First-principles data

PBEsol predicts that the band of the symmetric Si-C stretch of CH3 bonded to Si (one mode per cell) at the reacting site after the step O-H* + SiMe3(NMe2) → O-SiMe3* + HNMe2 on hydroxylated bixbyite In$_2$O$_3$(111) surface with 3.4 bridging OH/nm² (lateral cell size 1.8 nm²) (remark: not checked against measurements; the product may have lower forms) has an infrared intensity (per cell, field normal to the surface) of 0.0 km/mol. PBEsol gives polar o-HfO$_2$ with 3.12% of the cations replaced by Mg and 1.56% of the O sites left vacant as compensation (-2% biaxially strained (001) film, disorder represented by a single Hf$_{31}$MgO$_{63}$ SQS, concerted polarization flip via Pbcm as the oxygens pass between cations from one side of their plane to the other) (remark: the same calculation in r2SCAN+rVV10 missed its lab check; real films switch at far lower fields) an intrinsic coercive field from the path's steepest slope (forward) of 20.2 MV/cm and an intrinsic coercive field from the path's steepest slope (backward) of 21.3 MV/cm. r²SCAN predicts that an In atom (bonded to 5 O; 3.95 Å from the defect) at interstitial H (charge +1; as a hydroxyl; nearest metals Zn at 2.5 Å, In at 2.7 Å, Zn at 2.8 Å, Ga at 3.0 Å and Zn at 3.0 Å) in amorphous InGaZnO_x (In/Ga/Zn molar ratio 1/3/2) (remark: not checked against measurements; a learned potential made the glass; without the cell's charged background, about 0.2 eV higher per unit of positive charge; with the core hole its sign may differ) has an initial-state In 1s binding-energy shift (relative to its element's mean in the defect-free film) of 0.42 eV and an initial-state In 1s binding-energy shift (relative to the same atom without the defect) of 0.01 eV. rev-vdW-DF2//r2SCAN+rVV10 predicts that the reaction Co* + 2 Cl* + NH3(g) → Co vacancy + CoCl2(NH3)(g) at a top Co atom (originally bonded to 5 Cl) on CoCl$_2$ (10$\bar{1}$4) (lateral cell area of 1.49 nm²) (remark: not checked against measurements) has an overall reaction energy per atom removed of 0.99 eV. r2SCAN+rVV10 + transition-state theory with a kT/h prefactor predicts that a Si dangling bond (backed by two Si and one Ge, a centre of the Pb family) near the interface of SiO$_2$ on Si$_{0.75}$Ge$_{0.25}$(001) strained to the silicon lattice (0.9 Å into the Si0.75Ge0.25 from interface 1, total charge 0, reaction: Si• + NH3 → Si-NH2 + H) (remark: one path at one site in one model; the bonds that change differ from those named; the released atom ends up bonded, not free; may include a change elsewhere in the stack; the products have a lower arrangement; not checked against measurements) has a log10 of the zero-point-corrected reverse rate per second (at 125 °C) of 7.3 and a log10 of the zero-point-corrected reverse rate per second (at 400 °C) of 9.8. r²SCAN gives F replacing N ($\mathrm{F_{N}}$) in zinc-blende BN a Bader charge of the F atom (defect charge +2) of -0.82 e, a Bader charge of the F atom (defect charge +1) of -0.84 e and a Bader charge of the F atom (defect charge 0) of -0.86 e. r2SCAN with semicore states predicts that an O atom (bonded to 1 In and 2 Zn at 1.97 to 2.05 Å) in amorphous InGaZnO_x (In/Ga/Zn molar ratio 1/1/4) (non-defective cell, melt-quench realization 1) (remark: such values missed their lab check; a learned potential made the glass) has a quadrupole coupling C_Q of ¹⁷O of 6.08 MHz. HSE06 on r2SCAN+rVV10 geometries gives P21/c HfO$_2$ (lattice-matched to the polar phase's (001) plane under +2% biaxial strain, in its own preferred orientation by energy) (remark: not checked against measurements) a calculated band gap of 5.71 eV. r2SCAN+rVV10 predicts that tetragonal (P42/nmc) HfO2 with Ce on 6.25% of the cation sites (clamped to the polar phase's (001) plane at -2% biaxial strain, in its own lowest orientation, one quasi-random Hf30Ce2O64 cell) has a mean Bader charge of Ce of 2.42 e, a mean Bader charge of Hf of 2.74 e and a mean Bader charge of O of -1.36 e. r2SCAN ΔSCF on HSE06 geometries gives an added N atom (bonded to 3 Si at 1.78 to 1.79 Å; 4.0 Å into the 4H-SiC from the interface at the Si face (0001) of 4H-SiC) at a C vacancy with 3 N in place of 3 Si beside it (charge +2; spin moment 1 μB; 3.7 Å into the 4H-SiC from the interface at the Si face (0001) of 4H-SiC) in a stack of SiO$_2$ on the (0001) and (000-1) surfaces of 4H-SiC (remark: atoms' shifts narrowly missed their lab check; one small model of the interface; the mean of any spin-split line; includes a wider rearrangement of the stack; atoms move off their sites) a core-level N 1s binding energy (from the valence band maximum of 4H-SiC, calibrated to one measured line) of 396.84 eV. optB88-vdW//rev-vdW-DF2 predicts that Ti(NH$_2$)I* → Ti(NH)I* + H* on N/Ti-terminated TiN(100) (remark: the same calculation in rev-vdW-DF2 missed its lab check; the barrier may be too low, as DFT didn't follow the whole path) has an activation barrier from the adsorbed reactant of 0.81 eV. HSE06 ΔSCF on r2SCAN+rVV10 geometries gives a C atom (bonded to H and 2 C; C-C 1.41 Å; one of 3 alike) of intact adsorbed MgCp2 on amorphous Al$_2$O$_3$ surface at a coverage of 7.2 OH per nm² (adsorbed at an areal density of 0.90/nm²) (remark: not checked against measurements; one small patch, and a learned potential made the glass; the surface is metastable, as it has a lower form; partly dissociated, with a bond stretched by over 18%; a bond of the surface opens) a core-level C 1s binding-energy shift (relative to C bonded to H, 2 C and Mg in gaseous MgCp2) of -2.11 eV.